Zr3TeS5, two-dimensional structure; PBE; E_vac − E_CBM: 5.14 eV
GaAlNP (11-20) (space group R3m), slab thickness = 8.6 Å; PBEsol; E_vac − E_CBM: 4.45 eV
cubic argentous oxide (111) (space group Pn-3m), slab thickness = 5.4 Å; PBEsol; E_vac − E_CBM: 4.66 eV
Sc2OSSe (11-20) (space group P63mc), slab thickness = 3.6 Å; LDA; E_vac − E_CBM: 4.22 eV
hafnium dioxide (100) (space group P42/nmc), slab thickness = 5.3 Å; PBEsol; E_vac − E_CBM: 2.10 eV; vs experiment: HfO2 (phase not stated): electron affinity = 2.5 eV
Ga3PSb2 (100) (space group I-4m2), slab thickness = 6.3 Å; HSE06 (remark: doubtful: the step to a band edge, which was taken from another method's bands, may not hold here); E_vac − E_CBM: 4.43 eV
Bi2Sb3AsSe2Te7, sheet; PBE (remark: doubtful); E_vac − E_CBM: 4.66 eV
Re3S4Cl (space group P-1), sheet, 1 layer; HSE06@PBE; E_vac − E_CBM: 4.99 eV
Zr3HfSe8 (space group Pmm2), two-dimensional structure, 1-layer-thick film; PBE+D3(BJ); E_vac − E_CBM: 5.00 eV
low-cristobalite gallium orthophosphate (110), slab thickness = 5.0 Å; PBEsol; E_vac − E_CBM: 3.91 eV
Si5C3, two-dimensional structure; PBE; E_vac − E_CBM: 3.60 eV
InBP2, slab model of the (11-20) surface, ~7 Å thick, indexed on the ordered crystal's axes; r2SCAN; E_vac − E_CBM: 4.21 eV
GeSiO4 (110) (space group C2221), slab thickness = 15.2 Å; PBE; E_vac − E_CBM: 4.12 eV
MgCdS2 (space group P3m1), (11-20) surface, 4.1 Å film; r2SCAN; E_vac − E_CBM: 3.31 eV
Nb2AsP (010) (space group Imm2), slab thickness = 3.4 Å; PBEsol; E_vac − E_CBM: 4.86 eV
Al3As2Sb (space group Imm2), (100) surface, 4.1 Å film; HSE06@PBE; E_vac − E_CBM: 3.38 eV